- Pt1 Rh1 [P4/mmm], neutral B interstitial defect (B_i), 32-atom cell, Rh-rich: r2SCAN (remark: doubtful: it includes the strain energy of another functional's geometry) energy of formation -0.6 eV